Calculated properties

## gaseous TaF(OH), name: fluoro(hydroxo)tantalum
PBE0-D3(BJ)//ωB97X-D3(BJ) results
remark: the doublet is spin-contaminated, so the true gap may differ much; a ground state's spin is unsure
doublet–quartet electronic energy gap (E_D − E_Q): 0.15 eV

## gaseous TaCl2I⁻, quartet, anion of: dichloroiodotantalum
r2SCAN-D4//ωB97X-D3(BJ) results
doublet–quartet electronic energy gap (E_D − E_Q): 0.29 eV

## gaseous ReI4, name: rhenium tetraiodide
r2SCAN-D4//ωB97X-D3(BJ) results
doublet–quartet electronic energy gap (E_D − E_Q): 0.16 eV

## gaseous Ir(C5Me5)⁻, quartet, anion of: (pentamethylcyclopentadienyl)iridium
ωB97M-V//ωB97X-D3(BJ) results
doublet–quartet electronic energy gap (E_D − E_Q): 0.66 eV

## gaseous MoCl4(PMe3)⁻, quartet, anion of: tetrachloro(trimethylphosphine)molybdenum
ωB97M-V//ωB97X-D3(BJ) results
remark: the doublet is spin-contaminated, so the true gap may differ much
doublet–quartet electronic energy gap (E_D − E_Q): 0.53 eV

## gaseous RhOF⁻, quartet, anion of: fluorooxorhodium
PBE0-D3(BJ)//ωB97X-D3(BJ) results
remark: the doublet is spin-contaminated, so the true gap may differ much
doublet–quartet electronic energy gap (E_D − E_Q): 0.24 eV

## gaseous Ta(OEt)⁺, quartet, cation of: ethoxotantalum
r2SCAN-D4//ωB97X-D3(BJ) results
remark: the doublet is spin-contaminated, so the true gap may differ much; a ground state's spin is unsure
doublet–quartet electronic energy gap (E_D − E_Q): 0.15 eV

## gaseous NbFCl, name: chlorofluoroniobium
PBE0-D3(BJ)//ωB97X-D3(BJ) results
remark: the doublet is spin-contaminated, so the true gap may differ much
doublet–quartet electronic energy gap (E_D − E_Q): 0.61 eV

## gaseous MoS2⁻, quartet, anion of: molybdenum disulfide
PBE0-D3(BJ)//ωB97X-D3(BJ) results
remark: the doublet is spin-contaminated, so the true gap may differ much
doublet–quartet electronic energy gap (E_D − E_Q): 0.62 eV

## gaseous MoCl2(NCMe)⁻, quartet, anion of: (acetonitrile)dichloromolybdenum
B2GP-PLYP-D3(BJ)//ωB97X-D3(BJ) results
remark: a ground state's spin is unsure
doublet–quartet electronic energy gap (E_D − E_Q): -0.02 eV

## gaseous MoH4⁻, quartet, anion of: molybdenum tetrahydride
r2SCAN-D4//ωB97X-D3(BJ) results
doublet–quartet electronic energy gap (E_D − E_Q): 0.54 eV

## gaseous NiCl2(NHMe2)⁺, quartet, in loosely held pieces, cation of: dichloro(dimethylamine)nickel
ωB97M-V//ωB97X-D3(BJ) results
remark: a ground state's spin is unsure
doublet–quartet electronic energy gap (E_D − E_Q): 0.03 eV

## gaseous TiCpF⁻, quartet, anion of: (cyclopentadienyl)fluorotitanium
ωB97M-V//ωB97X-D3(BJ) results
remark: the doublet is spin-contaminated, so the true gap may differ much; a ground state's spin is unsure
doublet–quartet electronic energy gap (E_D − E_Q): 0.11 eV

## gaseous Mn(CO)3, name: tricarbonylmanganese
PBE0-D3(BJ)//ωB97X-D3(BJ) results
remark: the doublet is spin-contaminated, so the true gap may differ much
doublet–quartet electronic energy gap (E_D − E_Q): 0.49 eV

## gaseous RhF⁺, quartet, cation of: rhodium monofluoride
r2SCAN-D4//ωB97X-D3(BJ) results
remark: the doublet is spin-contaminated, so the true gap may differ much
doublet–quartet electronic energy gap (E_D − E_Q): 0.41 eV

## gaseous TaBr2, name: tantalum dibromide
r2SCAN-D4//ωB97X-D3(BJ) results
remark: the doublet is spin-contaminated, so the true gap may differ much; a ground state's spin is unsure
doublet–quartet electronic energy gap (E_D − E_Q): 0.17 eV

## gaseous Ge2⁺, quartet, cation of: digermanium
PBE0-D3(BJ)//ωB97X-D3(BJ) results
remark: the doublet is spin-contaminated, so the true gap may differ much
doublet–quartet electronic energy gap (E_D − E_Q): 0.30 eV

## gaseous WSF, name: fluorosulfidotungsten
r2SCAN-D4//ωB97X-D3(BJ) results
remark: the doublet is spin-contaminated, so the true gap may differ much
doublet–quartet electronic energy gap (E_D − E_Q): 0.38 eV

## gaseous W(OH)3, name: trihydroxotungsten
r2SCAN-D4//ωB97X-D3(BJ) results
remark: a ground state's spin is unsure
doublet–quartet electronic energy gap (E_D − E_Q): 0.12 eV

## gaseous Ta(OEt)⁻, quartet, anion of: ethoxotantalum
ωB97M-V//ωB97X-D3(BJ) results
remark: the doublet is spin-contaminated, so the true gap may differ much
doublet–quartet electronic energy gap (E_D − E_Q): 0.46 eV

## gaseous RuOCl, name: chlorooxoruthenium
PBE0-D3(BJ)//ωB97X-D3(BJ) results
remark: a ground state's spin is unsure
doublet–quartet electronic energy gap (E_D − E_Q): 0.13 eV

## gaseous Nb(NEt2)3⁻, quartet, anion of: tris(diethylamido)niobium
r2SCAN-D4//ωB97X-D3(BJ) results
doublet–quartet electronic energy gap (E_D − E_Q): 0.20 eV

## gaseous Rh(NMe2)⁺, quartet, cation of: (dimethylamido)rhodium
B2GP-PLYP-D3(BJ)//ωB97X-D3(BJ) results
remark: the doublet is spin-contaminated, so the true gap may differ much; a ground state's spin is unsure
doublet–quartet electronic energy gap (E_D − E_Q): 0.21 eV

## gaseous Nb(SH)2, name: bis(sulfanyl)niobium
ωB97M-V//ωB97X-D3(BJ) results
remark: the doublet is spin-contaminated, so the true gap may differ much
doublet–quartet electronic energy gap (E_D − E_Q): 0.35 eV

## gaseous Co(EtCp)⁻, quartet, anion of: (ethylcyclopentadienyl)cobalt
r2SCAN-D4//ωB97X-D3(BJ) results
remark: the doublet is spin-contaminated, so the true gap may differ much
doublet–quartet electronic energy gap (E_D − E_Q): 0.35 eV

## gaseous Zr(SH), name: (sulfanyl)zirconium
B2GP-PLYP-D3(BJ)//ωB97X-D3(BJ) results
remark: the doublet is spin-contaminated, so the true gap may differ much; a ground state's spin is unsure; the neutral has a lower form
doublet–quartet electronic energy gap (E_D − E_Q): 0.05 eV

## gaseous Ru(OMe), name: methoxoruthenium
r2SCAN-D4//ωB97X-D3(BJ) results
remark: the doublet is spin-contaminated, so the true gap may differ much
doublet–quartet electronic energy gap (E_D − E_Q): 0.54 eV

## gaseous Mo(PF3)⁻, quartet, anion of: (trifluorophosphine)molybdenum
r2SCAN-D4//ωB97X-D3(BJ) results
remark: the doublet is spin-contaminated, so the true gap may differ much; a ground state's spin is unsure
doublet–quartet electronic energy gap (E_D − E_Q): 0.14 eV

## gaseous TaH2, name: tantalum dihydride
B2GP-PLYP-D3(BJ)//ωB97X-D3(BJ) results
remark: the doublet is spin-contaminated, so the true gap may differ much; a ground state's spin is unsure
doublet–quartet electronic energy gap (E_D − E_Q): 0.16 eV

## gaseous Ru(O2CH)2⁺, quartet, cation of: bis(formato)ruthenium
r2SCAN-D4//ωB97X-D3(BJ) results
doublet–quartet electronic energy gap (E_D − E_Q): 0.24 eV

## gaseous TaH⁺, quartet, cation of: tantalum monohydride
B2GP-PLYP-D3(BJ)//ωB97X-D3(BJ) results
remark: the doublet is spin-contaminated, so the true gap may differ much
doublet–quartet electronic energy gap (E_D − E_Q): 0.37 eV

## gaseous RhS, name: rhodium monosulfide
r2SCAN-D4//ωB97X-D3(BJ) results
remark: the doublet is spin-contaminated, so the true gap may differ much
doublet–quartet electronic energy gap (E_D − E_Q): 0.13 eV